Calculated properties

Hf2NiGe2 (space group C2/m, #12), (010) surface, slab thickness = 3.9 Å by HSE06 → density of states within about 0.2 eV of the Fermi level 0.391 states/eV per atom
AuAl (space group P4/nmm, #129), (101) surface, slab thickness = 8.8 Å by r2SCAN → density of states within about 0.2 eV of the Fermi level 0.368 states/eV per atom
Ni2CuIn2 (space group P-3m1, #164), (10-10) surface, slab thickness = 14.3 Å by PBEsol → density of states within about 0.2 eV of the Fermi level 0.585 states/eV per atom
LaIn, (110) slab, ca. 14 Å thick, outermost indium exchanged for silver by PBEsol → density of states within about 0.2 eV of the Fermi level 0.743 states/eV per atom